compound  space group  theory  result  measured
4H-PbI2  P63mc  HSE06+D3  formation energy -0.67 eV per atom  PbI2 (P-3m1): formation enthalpy = -175.2 kJ/mol (298.15 K)
Mg₂SiSe₄  Pnma, orthorhombic  r²SCAN+rVV10  computed E_g 2.58 eV  -